Simulation summary

Sc adatom on a free-standing 1H-WSe2 monolayer with two neighbouring V_Se2 column vacancies, top and bottom Se missing in each (saddle-point geometry for through-sheet diffusion) was studied in r2SCAN+rVV10 (remark: the spin state depends on the k-mesh), where its Hirshfeld atomic spin moment, Sc equals 0.38 Bohr magnetons and its M_tot equals 1 Bohr magnetons.